| compound | space group | system | method | bulk modulus B [GPa] |
|---|---|---|---|---|
| AgGa2S3I | Cm, #8 | - | PET-MAD-S 1.6 (machine-learned potential) | 39 |
| PdIn5 | P4/mmm | - | HSE06 | 48 |
| MnFe2In | P4/mmm, #123 | - | PBEsol | 131 |
| LuZr4In | Cmmm | - | PET-MAD-S 1.6 (machine-learned potential) | 71 |
| Mn2IrRu2PtAl2 | P-4m2, #115 | - | SevenNet-0 (machine-learned potential) | 226 |
| Zr2Sn2S7Se | P3m1, #156 | - | PET-OMAD-S+D3(BJ) (machine-learned potential) | 46 |
| CaIn2I4 | C2/m | - | LDA | 18 |
| SrPbMgH6 | P3m1, #156 | on the lattice of BaSrMgH6 | PET-MAD-S 1.6 (machine-learned potential) | 24 |
| CsAlS2 | R-3m, #166 | - | MACE-MPA-0 (machine-learned potential) | 50 |
| Cu2ZnSiSSe3 | P1, #1 | - | PET-MAD-S 1.6 (machine-learned potential) | 69 |
| SrZnGe2O6 | R-3 | - | HSE06 | 117 |
| Ba4Sr3MgSn4 | Pm, #6 | - | PET-OMat-S (machine-learned potential) | 24 |
| NbWB2 | P1, #1 | P1 order with 60% unlike pairs | PET-OMAD-S (machine-learned potential) | 273 |
| LaCuNiGe2 | I-4m2, #119 | - | MACE-MPA-0 (machine-learned potential) | 94 |
| Sc3ZrAu2 | P4/mmm | - | PBEsol | 96 |
| Ir7Zn | Fm-3m, #225 | - | r2SCAN | 340 |